Simulation summary

According to LAK, O vacancy in monoclinic HfO2(010) stack with TiN(001) electrodes and 3.7 extra O per nm² (site in the monoclinic-phase HfO2 film with 3 Hf bonds, 4.7 Å from the electrode's outermost plane at interface 2, 9.4×10¹³ cm⁻²) (remark: one site in one model; only metastable here) has a charge state q(EF = EF,electrode) of 1 e and a number of electrons donated to the metal gate by the defect, Bader partitioning of 0.55. According to LAK, Cl on O's site in a stack of monoclinic ZrO2(010) between TiN(001) electrodes with 5.5 more O per nm² (10.4 Å from the electrode's outer plane at interface 1, in the monoclinic ZrO2, at a site bonded to 3 Zr, 9.2×10¹³ per cm²) (remark: one site in one model) has a charge state q(EF = EF,electrode) of 1 e, a number of electrons donated to the metal gate by the defect, Bader partitioning of 0.39 and a QTAIM atomic charge of Cl of -0.71 e.